DFT results

When C_N (site 4 of 4) in monoclinic Si2GeN4 in P21/m (1 of 16 replaced) is calculated with DFT-r2SCAN, the net spin moment of the cell is 1 μB and the largest spin moment on one atom is 0.398 μB.